{"compound": "Ba3Br2Cl4", "space_group": "Amm2", "method": "optB88-vdW", "ΔE_mix vs. P-62m BaBr2 and P-62m BaCl2 [meV per atom]": 39.84}